We ran DFT-r2SCAN on Ti3GaN (Cmcm) and found that its ρ(300 K) for 8 nm × 8 nm wire (r2SCAN, SOC-corrected where applicable) is 20.6 uOhm cm, its electron transport relaxation time τtr at room temperature (Drude model, r2SCAN, incl. any SOC correction) is 11.7 fs, its ρph(77 K) from Ziman's formula (r2SCAN, with any SOC correction) is 2.73 uOhm cm, its r²SCAN intraband plasma frequency with spin-orbit coupling correction, if any is 3.73 eV, its temperature coefficient of the phonon-limited resistivity at room temperature is 0.410 % per K and its resistivity anisotropy ρ_max/ρ_min (r2SCAN, with any spin-orbit correction) is 6.72.
We ran DFT-r2SCAN on antiperovskite InLa3N (Pm-3m) and found that its ρ(300 K) for 8 nm × 8 nm wire (r2SCAN, SOC-corrected where applicable) is 56.9 uOhm cm, its electron transport relaxation time τtr at room temperature (Drude model, r2SCAN, incl. any SOC correction) is 13.0 fs, its ρph(77 K) from Ziman's formula (r2SCAN, with any SOC correction) is 6.79 uOhm cm, its r²SCAN intraband plasma frequency with spin-orbit coupling correction, if any is 3.08 eV, its relative increase in electron-phonon resistivity with temperature at room temperature in r²SCAN (spin-orbit correction included, if any) is 0.365 % per K and its resistivity anisotropy ρ_max/ρ_min (r2SCAN, with any spin-orbit correction) is 1.00.
We ran DFT-r2SCAN on Zr3GeN2 (P63/mmc) and found that its ρ(300 K) for 8 nm × 8 nm wire (r2SCAN, SOC-corrected where applicable) is 52.2 uOhm cm, its electron transport relaxation time τtr at room temperature (Drude model, r2SCAN, incl. any SOC correction) is 7.6 fs, its ρph(77 K) from Ziman's formula (r2SCAN, with any SOC correction) is 4.82 uOhm cm, its r2SCAN plasma frequency is 4.16 eV, its relative increase in electron-phonon resistivity with temperature at room temperature in r²SCAN (spin-orbit correction included, if any) is 0.399 % per K and its resistivity anisotropy ρ_max/ρ_min (r2SCAN, with any spin-orbit correction) is 1.07.
We ran DFT-r2SCAN on SeTi3 (Cmcm) and found that its ρ(300 K) for 8 nm × 8 nm wire (r2SCAN, SOC-corrected where applicable) is 109.9 uOhm cm, its electron transport relaxation time τtr at room temperature (Drude model, r2SCAN, incl. any SOC correction) is 10.8 fs, its ρph(77 K) from Ziman's formula (r2SCAN, with any SOC correction) is 10.65 uOhm cm, its r²SCAN intraband plasma frequency with spin-orbit coupling correction, if any is 2.28 eV, its relative increase in electron-phonon resistivity with temperature at room temperature in r²SCAN (spin-orbit correction included, if any) is 0.380 % per K and its resistivity anisotropy ρ_max/ρ_min (r2SCAN, with any spin-orbit correction) is 1.06.